First-principles data

gaseous BEtCl, name: chloro(ethyl)boron by ωB97M-V//ωB97X-D3(BJ) => AIE 6.43 eV
gaseous PMe3, name: trimethylphosphine by CCSD(T)//ωB97X-D3(BJ) (remark: not checked against measurements) => AIE 7.85 eV
gaseous SnH(NMe2)2, name: bis(dimethylamido)hydridotin by ωB97M-V//ωB97X-D3(BJ) (remark: not checked against measurements) => AIE 6.32 eV, EA_vert 1.35 eV, adiabatic EA 2.07 eV, vertical detachment energy (VDE) of the anion 2.44 eV
gaseous ZrF2Cl, name: chlorodifluorozirconium by PBE0-D3(BJ)//ωB97X-D3(BJ) (remark: not checked against measurements) => AIE 7.90 eV, EA_vert 0.98 eV, adiabatic EA 1.01 eV, vertical detachment energy (VDE) of the anion 1.09 eV
gaseous GaMe2(NH2), name: amidodimethylgallium by PBE0-D3(BJ)//ωB97X-D3(BJ) (remark: not checked against measurements) => AIE 8.44 eV
gaseous AlMe2, name: dimethylaluminium by B2GP-PLYP-D3(BJ)//ωB97X-D3(BJ) => AIE 6.10 eV
gaseous cyclohexanone by r²SCAN-D4//ωB97X-D3(BJ) => AIE 8.63 eV
gaseous IrOI2, name: diiodooxoiridium by ωB97M-V//ωB97X-D3(BJ) (remark: not checked against measurements; unsure, as CCSD(T) disagrees; a ground state's spin is unsure) => AIE 9.07 eV
gaseous Sn(O)Me2, name: dimethyloxotin by CCSD(T)//ωB97X-D3(BJ) (remark: not checked against measurements; the ion is at best metastable) => AIE 8.40 eV
gaseous CuF(NH2), name: amidofluorocopper by r²SCAN-D4//ωB97X-D3(BJ) (remark: not checked against measurements; a ground state's spin is unsure) => AIE 10.03 eV
gaseous Al(iPr)2, name: diisopropylaluminium by CCSD(T)//ωB97X-D3(BJ) => AIE 5.97 eV
gaseous IrI2, name: iridium diiodide by PBE0-D3(BJ)//ωB97X-D3(BJ) (remark: not checked against measurements; a ground state's spin is unsure) => AIE 8.96 eV
gaseous GeS2, name: germanium disulfide by ωB97M-V//ωB97X-D3(BJ) (remark: not checked against measurements) => AIE 10.02 eV, EA_vert 0.57 eV, adiabatic EA 1.98 eV, vertical detachment energy (VDE) of the anion 2.91 eV
gaseous SiFCl2I, name: dichlorofluoroiodosilane by r²SCAN-D4//ωB97X-D3(BJ) => AIE 9.81 eV
gaseous BH2, name: boron dihydride by PBE0-D3(BJ)//ωB97X-D3(BJ) => AIE 8.43 eV
gaseous SiCl3SiCl2SiCl2 by ωB97M-V//ωB97X-D3(BJ) (remark: not checked against measurements) => adiabatic ionisation energy to the rearranged cation 6.86 eV
gaseous La(SH), name: (sulfanyl)lanthanum by r²SCAN-D4//ωB97X-D3(BJ) (remark: not checked against measurements) => AIE 5.64 eV, EA_vert 0.80 eV, adiabatic EA 0.82 eV, vertical detachment energy (VDE) of the anion 0.87 eV
gaseous PFBr2, name: dibromofluorophosphine by PBE0-D3(BJ)//ωB97X-D3(BJ) (remark: not checked against measurements) => AIE 9.62 eV, adiabatic EA 1.56 eV, vertical detachment energy (VDE) of the anion 3.73 eV
gaseous Si(CH2Ph)(OMe)2, name: (benzyl)dimethoxosilicon by ωB97M-V//ωB97X-D3(BJ) (remark: not checked against measurements) => AIE 5.68 eV
gaseous SiH(iBu), name: hydrido(isobutyl)silicon by ωB97M-V//ωB97X-D3(BJ) (remark: not checked against measurements) => AIE 7.80 eV
gaseous CH3CH2OSi(OCH2CH3)CH2CH2CH2NH2 by ωB97M-V//ωB97X-D3(BJ) (remark: not checked against measurements) => adiabatic ionisation energy to the rearranged cation 3.59 eV
gaseous SiH3SiH2N(CH(CH3)2)CHCH3 by ωB97M-V//ωB97X-D3(BJ) (remark: not checked against measurements) => AIE 5.05 eV
gaseous SCl3, name: sulfur trichloride by PBE0-D3(BJ)//ωB97X-D3(BJ) => AIE 8.03 eV
gaseous GaMe2(nBu), name: butyldimethylgallium by ωB97M-V//ωB97X-D3(BJ) (remark: not checked against measurements) => AIE 7.96 eV